Calculations on Al4Hf2ZrC6 [R3m] with mBEEF yield a density of states within about 0.4 eV of the Fermi level of 0.118 states/eV per atom.

With r2SCAN, we obtain for Zn_Al (site 1 of 3) in AgAl [P3m1] (x_Zn = 8.33%) a density of states within about 0.4 eV of the Fermi level of 0.288 states/eV per atom.